Computed values

| crystal | system | theory | remark | ¹¹⁵In NQCC (C_Q) [MHz] |
|---|---|---|---|---|
| amorphous InGaZnO4 quenched at 3 K/ps | In atom (bonded to 6 O; 3.12 Å from the defect) at interstitial H (charge +1; as a hydroxyl; nearest metals Ga at 2.5 Å, Ga at 2.5 Å, In at 2.7 Å, In at 2.7 Å and In at 3.0 Å) | HSE06 on r²SCAN geometries | such values missed their lab check, which had only other elements; a learned potential made the glass | 293 |